Compound	Space group	Case	Method	Remark	Result
clean AlN(10-10) slab	-	surface Al atom (bonded to 4 N; level with the adsorbate-free surface's top heavy atom) beside reacted F2 (split into 2 × F (on Al)), coverage 1.08 per nm²	PBEsol ΔSCF on r2SCAN+rVV10 geometries	its lab check passed, but had no case like this; its calibration, in a metal, may not carry over; other products may be lower	BE(Al 2p3/2) relative to E_vac of the surface prior to adsorption (single-line experimental calibration) 77.79 eV
Al-substituting Mg at the [001] symmetric tilt Σ5 (310) grain boundary in CsCl-type RhAl	-	substituting for Al 1.9 Å from the boundary plane, one solute atom per 0.84 nm²	r2SCAN	not checked against measurements	segregation energy E_seg (zero: solute substituting in bulk RhAl, negative: bound) 0.18 eV
OH-terminated α-Al2O3(0001) with 15.3 bridging OH nm⁻²	-	band of the bend of OH bonded to two Al (the 3rd highest in wavenumber of 3 such; one mode per cell) at the reacting site after the step O-SiMe3* + Al2Me6 → O-Al2Me5* + SiMe4 (earlier: SiMe3(NMe2) binds at O-H and loses NMe2 as HNMe2), 1.4 nm² cell	rev-vdW-DF2	such values missed their lab check in r2SCAN+rVV10; the product may have lower forms; less sure, as it couples to atoms that were held	wave number (harmonic) 792 cm-1
elementary step H2O* ⟶ OH* + H* on an Ir(211) surface precovered with hexafluoroacetylacetonate at 1.6 nm⁻²	-	1.82 nm² cell, hfac: hexafluoroacetylacetonate	rev-vdW-DF2	this method missed its lab check on clean surfaces' barriers	ETS − EIS, with the adsorbed reactant as initial state 0.98 eV; reverse reaction barrier with respect to separately adsorbed products 1.22 eV
Ta_Zr substitutional defect in amorphous Ni50Zr50	-	mean over sites	PBEsol on r2SCAN geometries	the same calculation in r2SCAN missed its lab check; a learned potential made the glass; only 1 site gave a value; sites were chosen for an easy hop of the host's atom	relative activation energy for vacancy hopping vs Zr (barrier difference less binding) 0.56 eV
the aqueous conversion of [Pd(C2H7NO)2]²⁺ (square planar, singlet, ligand bound by 2 alcohol OH and 2 amine N, protonated at coordinated alcohol O ×2) to [Pd(C2H7NO)2(H2O)]²⁺ (square planar, singlet, ligand bound by 1 alcohol OH and 2 amine N, protonated at alcohol O and coordinated alcohol O)	-	balanced by liquid water; ligand, in any protonation state: ethanolamine	r2SCAN-D4/SMD//B3LYP-D4 with no outer waters	not checked against measurements	standard-state Gibbs free energy change (25 °C) 8.0 kJ mol⁻¹
hexagonal La2O3	P-3m1	B on La's site	r2SCAN	this charge state isn't settled	net atomic charge of B from Bader analysis, defect charge state +3 2.40 e; net atomic charge of B from Bader analysis, defect charge state +2 2.40 e; net atomic charge of B from Bader analysis, defect charge state 0 2.38 e; net atomic charge of B from Bader analysis, defect charge state -1 2.38 e; net atomic charge of B from Bader analysis, defect charge state -4 0.12 e
(101) surface of α-cristobalite SiO2 with 4.9 Q³ silanols per nm²	-	reaction Ga-O-H* + AlMe3 → Ga-O-AlMe2* + CH4 (next cycle's ligand exchange; following O-H* + GaMe3 → O-GaMe2* + CH4 and then O-GaMe2* + H2O → O-GaMe(OH)* + CH4 and then O-GaMe(OH)* + H2O → O-Ga(OH)2* + CH4; the grafted Ga is bonded to one O and one OH of the surface), 1.63 nm² cell	transition-state theory on RPBE//r2SCAN+rVV10	r2SCAN+rVV10 missed its lab check on barriers; the starting surface has a lower form	log10 of the barrier-crossing rate in s⁻¹ per vacant site from the gas phase at 300 °C and 1 Torr -1.1; log10 of the barrier-crossing rate in s⁻¹ per vacant site from the gas phase at 400 °C and 1 Torr -1.0; log10 of the rate constant (s⁻¹) for reaction from the adsorbed state at 100 °C 5.5; log10 of the rate constant (s⁻¹) for reaction from the adsorbed state at 200 °C 7.1; log10 of the rate constant (s⁻¹) for reaction from the adsorbed state at 300 °C 8.1; log10 of the rate constant (s⁻¹) for reaction from the adsorbed state at 400 °C 8.8
HCl(ads) → Cl(ads) + H(ads) on Mo(321) with 7.2 Cl atoms per nm² preadsorbed	-	1.11 nm² cell	r2SCAN+rVV10//rev-vdW-DF2	the same calculation in rev-vdW-DF2 missed its lab check on clean surfaces' barriers; the saddle has no imaginary mode on a rigid slab; any barrier to entering the layer is left out; the saddle is mainly another motion than the bond's breaking; the top lies below the separated reactants or products	transition-state energy referenced to the vapor-phase reactant -0.28 eV
a-GaZnO (Ga:Zn = 1:2)	-	O atom (bonded to 2 Ga and 2 Zn at 1.89 to 2.06 Å), defect-free, quenched sample 3	r2SCAN	such values missed their lab check; a learned potential made the glass	¹⁷O C_Q -1.49 MHz; η (EFG) 0.48
Ge_Ta substitutional defect in amorphous TaB2	-	mean over sites	r2SCAN	a learned potential made the glass	Bader charge on the Ge atom 0.39 e; Bader atomic volume of Ge 13.1 Å^3; Ge magnetic moment 0 μ_B; first-neighbour distance of the Ge atom 2.12 Å
m-ZrO2	-	Mo-on-Zr substitution, charge +1, spin 1/2, about C1 symmetry, nucleus: Zr with 7 O at 2.03 to 2.28 Å, 3.32 Å from the atom with the most spin	PBEsol on HSE06 geometries	-	integrated spin magnetization in the atom's Voronoi volume 0.002 electrons